| formula | symmetry | method | result |
|---|---|---|---|
| BaLi2Na2P2 | R-3m | SG4 | elastic stiffness coefficient c33 60.08 GPa; elastic stiffness coefficient c44 25.01 GPa; Poisson's ratio (Voigt–Reuss–Hill average) 0.199; aggregate compressional wave velocity VP 5.034 km/s; transverse elastic wave velocity in the polycrystal 3.086 km/s; ΘD (elastic) 363.0 K |
| Ta4Mo | R-3m | DFT (PBEsol) | elastic stiffness coefficient c33 333.6 GPa; elastic stiffness coefficient c44 78.60 GPa; Drude ħω_p (rms average over x, y and z) 6.516 eV; basal-plane Drude plasma energy ħω_p 6.660 eV; intraband plasma frequency ωp (E ∥ c) 6.217 eV; bulk resistivity × MFP, directional mean 6.223 10⁻¹⁶ Ω m² |
| Pt4Nb | I4/m | DFT (PBEsol) | elastic stiffness coefficient c33 387.9 GPa; elastic stiffness coefficient c44 136.8 GPa; Poisson's ratio (Voigt–Reuss–Hill average) 0.332; aggregate compressional wave velocity VP 4.714 km/s; transverse elastic wave velocity in the polycrystal 2.362 km/s; ΘD (elastic) 317.5 K |
| CaPS3 | R-3 | rVV10 | elastic stiffness coefficient c33 29.93 GPa; elastic stiffness coefficient c44 8.89 GPa; Poisson's ratio (Voigt–Reuss–Hill average) 0.263 |
| Lu4CNO2 | I4/mmm | DFT (PBEsol) | elastic stiffness coefficient c33 406.9 GPa; elastic stiffness coefficient c44 121.6 GPa; Poisson's ratio (Voigt–Reuss–Hill average) 0.190; aggregate compressional wave velocity VP 5.418 km/s; transverse elastic wave velocity in the polycrystal 3.353 km/s; ΘD (elastic) 467.6 K |
| TiTa2Si3C6 | P3m1 | HSE06 hybrid DFT | elastic stiffness coefficient c33 382.1 GPa; elastic stiffness coefficient c44 54.12 GPa; Poisson's ratio (Voigt–Reuss–Hill average) 0.314; aggregate compressional wave velocity VP 7.129 km/s; transverse elastic wave velocity in the polycrystal 3.710 km/s; ΘD (elastic) 540.0 K |
| OsTa2 | P-3m1 | HSE06 hybrid DFT | elastic stiffness coefficient c33 454.6 GPa; elastic stiffness coefficient c44 165.6 GPa; Poisson's ratio (Voigt–Reuss–Hill average) 0.277; aggregate compressional wave velocity VP 5.073 km/s; transverse elastic wave velocity in the polycrystal 2.819 km/s; ΘD (elastic) 368.0 K |
| ScCaAs | P4/nmm | DFT (PBEsol) | elastic stiffness coefficient c33 109.8 GPa; elastic stiffness coefficient c44 40.96 GPa; Drude ħω_p (rms average over x, y and z) 2.158 eV; basal-plane Drude plasma energy ħω_p 2.159 eV; intraband plasma frequency ωp (E ∥ c) 2.155 eV; bulk resistivity × MFP, directional mean 23.16 10⁻¹⁶ Ω m² |
| chalcopyrite BeGeN2 | - | DFT-LDA | elastic stiffness coefficient c33 354.9 GPa; elastic stiffness coefficient c44 200.0 GPa; Poisson's ratio (Voigt–Reuss–Hill average) 0.219; aggregate compressional wave velocity VP 9.072 km/s; transverse elastic wave velocity in the polycrystal 5.444 km/s; ΘD (elastic) 858.0 K |
| CsK2F3 | P-3m1 | DFT (PBEsol) | elastic stiffness coefficient c33 45.79 GPa; elastic stiffness coefficient c44 19.50 GPa; Poisson's ratio (Voigt–Reuss–Hill average) 0.283; aggregate compressional wave velocity VP 3.795 km/s; transverse elastic wave velocity in the polycrystal 2.088 km/s; ΘD (elastic) 250.7 K |
| ScIrRhSi2 | I-4m2 | DFT (PBEsol) | elastic stiffness coefficient c33 329.8 GPa; elastic stiffness coefficient c44 73.53 GPa; Poisson's ratio (Voigt–Reuss–Hill average) 0.292; aggregate compressional wave velocity VP 6.013 km/s; transverse elastic wave velocity in the polycrystal 3.259 km/s; ΘD (elastic) 436.0 K |
| NbMo2C2 | R-3m | DFT (PBEsol) | elastic stiffness coefficient c33 479.2 GPa; elastic stiffness coefficient c44 96.53 GPa; Drude ħω_p (rms average over x, y and z) 5.737 eV; basal-plane Drude plasma energy ħω_p 6.195 eV; intraband plasma frequency ωp (E ∥ c) 4.690 eV; bulk resistivity × MFP, directional mean 8.484 10⁻¹⁶ Ω m² |